When Ga4As3P (P-43m) is calculated with r²SCAN+rVV10, the mean atomic volume is 21.9 Å³/atom.
We ran DFT (r2SCAN) on GaNiLi₂ (F4̄3m) and found that its mean atomic volume is 12.4 Å³/atom.
When Co₆Zr₂C (Fm3̄m) is calculated with DFT (r2SCAN), the mean atomic volume is 11.6 Å³/atom.
When CuK₂P (Cmcm) is calculated with hybrid DFT (HSE06), the mean atomic volume is 26.6 Å³/atom.
When SnAlMn (P4/nmm) is calculated with DFT (r2SCAN), the mean atomic volume is 18.3 Å³/atom.
We ran DFT (r2SCAN) on inverse spinel Ga₂NiO₄ (Imma) and found that its mean atomic volume is 10.1 Å³/atom.
When Pr2ThS5 (Pnma) is calculated with DFT (r2SCAN), the mean atomic volume is 24.0 Å³/atom.
When Al₉CrO₁₈B₂ (P1) is calculated with r²SCAN+U, the mean atomic volume is 11.1 Å³/atom.
We ran DFT (r2SCAN) on MoCa₃O₆ (P2₁/c) and found that its mean atomic volume is 12.8 Å³/atom.
We ran hybrid DFT (HSE06) on InAg₂BSe₄ (I4̄) and found that its mean atomic volume is 23.5 Å³/atom.
We ran r²SCAN+rVV10 on ZnCdMg₂S₄ (Pmn2₁) and found that its mean atomic volume is 22.3 Å³/atom.
When GaInZnO₄ (R3m) is calculated with DFT (r2SCAN), the mean atomic volume is 11.6 Å³/atom.
When Pb3GeS4 (I4/mmm) is calculated with r²SCAN+rVV10, the mean atomic volume is 24.7 Å³/atom.
We ran DFT (r2SCAN) on Sc5Sb3 (P63/mcm) and found that its mean atomic volume is 22.9 Å³/atom.
When Cr₄Cu₃Te₈ (Imm2) is calculated with DFT (r2SCAN), the mean atomic volume is 24.3 Å³/atom.
When Mg₃₀CuBiO₃₂ (P4/mmm) is calculated with hybrid DFT (HSE06), the mean atomic volume is 9.6 Å³/atom.